DFT results

crystal	space group	theory	remark	density of states within about 0.2 eV of the Fermi energy [states/eV per atom]
tetragonal Co$_{5}$Ga$_{4}$Al	P4/mmm, no. 123	MS-B86bl	doubtful: the average over energy may be far from the value at the Fermi level itself, and can even change the other way	0.563